Simulation summary

r2SCAN meta-GGA gives Cu3Pd2Y2 (C2/m, #12) a density of states within about 0.2 eV of the Fermi energy of 0.467 states/eV per atom. DFT (PBEsol) gives Sn2V4Nb3 (P-3m1, #164) a density of states within about 0.2 eV of the Fermi energy of 1.115 states/eV per atom, a shear modulus (VRH average) of 57.37 GPa, a Hill Young's modulus EH of 155.1 GPa, an elastic constant C11 of 254.7 GPa, an elastic constant C12 of 154.4 GPa and an elastic constant C13 of 111.8 GPa. HSE12 predicts that CuAg4 (I4/m, #87) has a density of states within about 0.2 eV of the Fermi energy of 0.218 states/eV per atom. HSE06 hybrid DFT predicts that the (100) surface of In2GaTe2Se (I4mm) (8.4 Å film) has a density of states within about 0.2 eV of the Fermi energy of 0.312 states/eV per atom. HSE12 predicts that a (1 1 0) slab of Al3Co2Ru (P4/mmm, #123) (8.2 Å thick layer) (remark: doubtful: the cells may be in different spin or electronic states, so their differences needn't come from the stated change) has a density of states within about 0.2 eV of the Fermi energy of 0.297 states/eV per atom. MVS gives ZnCuAs (P-3m1, #164) a density of states within about 0.2 eV of the Fermi energy of 0.216 states/eV per atom. r²SCAN+SOC predicts that a (1 0 1) slab of Zn5SrBa4 (P4/mmm, #123) (11.6 Å thick layer) (remark: doubtful) has a density of states within about 0.2 eV of the Fermi energy of 0.834 states/eV per atom. SOGGA gives a (0 1 0) slab of CoFe2Mn2 (Fmmm, #69) (3.9 Å thick layer) a density of states within about 0.2 eV of the Fermi energy of 1.125 states/eV per atom, a spin polarization near the Fermi level of -17.84 % and a largest local spin magnetic moment μ_spin of 2.482 μ_B. HSEsol predicts that the (10-10) surface of Y3PtIn5 (P-62m) (6.4 Å film) (remark: doubtful) has a density of states within about 0.2 eV of the Fermi energy of 0.673 states/eV per atom. HSEsol gives a (1 0 0) slab of CoRuCaSi2 (I-4m2, #119) (8.0 Å thick layer) a density of states within about 0.2 eV of the Fermi energy of 0.356 states/eV per atom. AM05 predicts that a (1 0 0) slab of beta-zirconium monosilicide (5.6 Å thick layer) has a density of states within about 0.2 eV of the Fermi energy of 0.757 states/eV per atom. DFT (PBEsol) predicts that a slab model of the (100) surface of Ru5Nb3Ti2 (approx. thickness: 13 Å, orientation: {211} (parent cubic basis)) has a density of states within about 0.2 eV of the Fermi energy of 0.767 states/eV per atom.